Calculated properties

Task: estimate the PBEsol result for a neutral Hf vacancy (site 1 of 2) in Hf3Zr2N5 (Immm) (30-atom cell).
Answer: mean radial shift ⟨Δr⟩ of the defect's first neighbours (negative if inward) 0.093 Å and largest atomic shift in the host crystal 0.102 Å

Q: What does r²SCAN give for neutral V_O in alpha-cristobalite SiO2 (No. 92) (24-atom cell)?
A: The mean radial shift ⟨Δr⟩ of the defect's first neighbours (negative if inward) is -0.288 Å and the largest atomic shift in the host crystal is 0.931 Å.

Task: estimate the PBEsol result for neutral V_Cl in antifluorite PtK2Cl6 (36-atom cell).
Answer: mean radial shift ⟨Δr⟩ of the defect's first neighbours (negative if inward) -0.080 Å and largest atomic shift in the host crystal 0.206 Å

Task: estimate the PBEsol result for neutral V_Si (site 1 of 7) in Mo2W2GeSi7 (No. 6) (24-atom cell).
Answer: mean radial shift ⟨Δr⟩ of the defect's first neighbours (negative if inward) -0.026 Å and largest atomic shift in the host crystal 0.145 Å

Task: estimate the PBE+D3(BJ) result for a neutral S vacancy (site 4 of 4) in Mo3ReS8 (Imm2) (24-atom cell).
Answer: mean radial shift ⟨Δr⟩ of the defect's first neighbours (negative if inward) 0.050 Å and largest atomic shift in the host crystal 0.153 Å

Task: estimate the PBEsol result for neutral V_Pb in ordered Sn0.5Ge1.5Pb (No. 119) (30-atom cell).
Answer: mean radial shift ⟨Δr⟩ of the defect's first neighbours (negative if inward) -0.832 Å and largest atomic shift in the host crystal 0.981 Å

Task: estimate the PBE result for a neutral N vacancy (site 3 of 8) in GeSi5N8 (Pm) (28-atom cell).
Answer: mean radial shift ⟨Δr⟩ of the defect's first neighbours (negative if inward) -0.129 Å and largest atomic shift in the host crystal 0.368 Å

Q: What does PBEsol give for neutral Mn_Ni (next to 4 Mn, 6 Ni and 2 Pt) in Ni3Pt3Mn2 (No. 99) (32-atom cell)?
A: The mean radial shift ⟨Δr⟩ of the defect's first neighbours (negative if inward) is -0.001 Å and the largest atomic shift in the host crystal is 0.032 Å.

Q: What does r²SCAN give for neutral V_Nb (site 2 of 4) in Nb4Ta2AsP5 (No. 8) (36-atom cell)?
A: The mean radial shift ⟨Δr⟩ of the defect's first neighbours (negative if inward) is -0.010 Å and the largest atomic shift in the host crystal is 0.072 Å.

Task: estimate the PBEsol result for neutral Ge_Mg in MgGeN2 (No. 156) (under +1.6% of biaxial strain in the (0001) plane (on the ordered crystal's own axes), 36-atom cell).
Answer: mean radial shift ⟨Δr⟩ of the defect's first neighbours (negative if inward) -0.145 Å and largest atomic shift in the host crystal 0.168 Å

Q: What does PBEsol give for neutral V_C in 2H-SiC (36-atom cell)?
A: The mean radial shift ⟨Δr⟩ of the defect's first neighbours (negative if inward) is -0.025 Å and the largest atomic shift in the host crystal is 0.036 Å.

Q: What does PBEsol give for a neutral Pd vacancy in PtPdTe4 (P21/c) (24-atom cell)?
A: The mean radial shift ⟨Δr⟩ of the defect's first neighbours (negative if inward) is -0.048 Å and the largest atomic shift in the host crystal is 0.088 Å.

Task: estimate the PBE result for neutral Cd_Be (site 1 of 2) in Be2Cd2S3Te (No. 156) (32-atom cell).
Answer: mean radial shift ⟨Δr⟩ of the defect's first neighbours (negative if inward) 0.253 Å and largest atomic shift in the host crystal 0.377 Å

Task: estimate the PBEsol result for a neutral Al vacancy in Zn2GaAl3O8 (R-3m) (28-atom cell).
Answer: mean radial shift ⟨Δr⟩ of the defect's first neighbours (negative if inward) 0.174 Å and largest atomic shift in the host crystal 0.223 Å

Q: What does PBEsol give for neutral V_Pb (next to 10 Pb and 2 Sb) in Pb5Sb (No. 155) (24-atom cell)?
A: The mean radial shift ⟨Δr⟩ of the defect's first neighbours (negative if inward) is -0.032 Å and the largest atomic shift in the host crystal is 0.136 Å.

Q: What does PBE give for neutral V_Rb in rocksalt RbI (No. 225) (32-atom cell)?
A: The mean radial shift ⟨Δr⟩ of the defect's first neighbours (negative if inward) is 0.114 Å and the largest atomic shift in the host crystal is 0.114 Å.

Task: estimate the r²SCAN result for a neutral Si-on-Sn antisite (next to 3 Ge and 1 Si) in Sn2GeSi (P3m1) (32-atom cell).
Answer: mean radial shift ⟨Δr⟩ of the defect's first neighbours (negative if inward) -0.161 Å and largest atomic shift in the host crystal 0.163 Å

Q: What does PBE give for neutral V_Cu in Al4CuRh (No. 97) (24-atom cell)?
A: The mean radial shift ⟨Δr⟩ of the defect's first neighbours (negative if inward) is -0.040 Å and the largest atomic shift in the host crystal is 0.047 Å.

Task: estimate the PBE+D3(BJ) result for neutral Hf_Zr in ordered Hf0.5Zr0.5Se2 (No. 164) (24-atom cell).
Answer: mean radial shift ⟨Δr⟩ of the defect's first neighbours (negative if inward) -0.012 Å and largest atomic shift in the host crystal 0.013 Å

Q: What does PBEsol give for neutral V_Li (4-fold site) in Li3NaH8N4 (No. 82) (32-atom cell)?
A: The mean radial shift ⟨Δr⟩ of the defect's first neighbours (negative if inward) is 0.116 Å and the largest atomic shift in the host crystal is 0.438 Å.

Task: estimate the PBE+D3(BJ) result for a neutral Hf vacancy in HfTe2 (P-3m1) (27-atom cell).
Answer: mean radial shift ⟨Δr⟩ of the defect's first neighbours (negative if inward) -0.011 Å and largest atomic shift in the host crystal 0.031 Å

Q: What does rev-vdW-DF2 give for a neutral Sb vacancy (next to 6 Se) in Sb2Se2Te (R3m) (35-atom cell)?
A: The mean radial shift ⟨Δr⟩ of the defect's first neighbours (negative if inward) is 0.043 Å and the largest atomic shift in the host crystal is 0.120 Å.

Q: What does PBEsol give for a neutral Zn vacancy (site 1 of 2) in 4H-ZnS (P63mc) (under +1.6% of biaxial strain in the (0001) plane, 32-atom cell)?
A: The mean radial shift ⟨Δr⟩ of the defect's first neighbours (negative if inward) is -0.026 Å and the largest atomic shift in the host crystal is 0.080 Å.

Task: estimate the PBEsol result for neutral V_O (next to 2 Zr) in ordered Zr0.5Ti0.5O2 (No. 26) (24-atom cell).
Answer: mean radial shift ⟨Δr⟩ of the defect's first neighbours (negative if inward) -0.119 Å and largest atomic shift in the host crystal 0.509 Å

Q: What does PBE give for a neutral P vacancy in In3AlP3As (R3m) (32-atom cell)?
A: The mean radial shift ⟨Δr⟩ of the defect's first neighbours (negative if inward) is -0.151 Å and the largest atomic shift in the host crystal is 0.473 Å.

Task: estimate the PBEsol result for neutral V_O (4-fold site) in ferroelectric orthorhombic HfO2 (24-atom cell).
Answer: mean radial shift ⟨Δr⟩ of the defect's first neighbours (negative if inward) -0.009 Å and largest atomic shift in the host crystal 0.071 Å

Q: What does r2SCAN+D3(BJ) give for a neutral Se-on-Mo antisite in MoSSe (P-3m1) (24-atom cell)?
A: The mean radial shift ⟨Δr⟩ of the defect's first neighbours (negative if inward) is 0.086 Å and the largest atomic shift in the host crystal is 0.194 Å.

Q: What does PBEsol give for neutral Ti_Hf (site 1 of 3) in NbHf3TiC5 (No. 8) (30-atom cell)?
A: The mean radial shift ⟨Δr⟩ of the defect's first neighbours (negative if inward) is -0.045 Å and the largest atomic shift in the host crystal is 0.051 Å.

Q: What does LDA give for neutral V_O (3-fold site) in Sn2MgO4 (No. 74) (28-atom cell)?
A: The mean radial shift ⟨Δr⟩ of the defect's first neighbours (negative if inward) is 0.001 Å and the largest atomic shift in the host crystal is 0.416 Å.

Q: What does r²SCAN give for neutral Si_Sn in GeSi3C3Sn (No. 156) (32-atom cell)?
A: The mean radial shift ⟨Δr⟩ of the defect's first neighbours (negative if inward) is -0.200 Å and the largest atomic shift in the host crystal is 0.229 Å.

Q: What does PBEsol give for neutral V_N (site 4 of 8) in GeSi2N4 (No. 6) (28-atom cell)?
A: The mean radial shift ⟨Δr⟩ of the defect's first neighbours (negative if inward) is -0.070 Å and the largest atomic shift in the host crystal is 0.154 Å.

Task: estimate the PBE result for neutral V_N (site 4 of 4) in Nb4TaCN4 (No. 156) (40-atom cell).
Answer: mean radial shift ⟨Δr⟩ of the defect's first neighbours (negative if inward) 0.024 Å and largest atomic shift in the host crystal 0.027 Å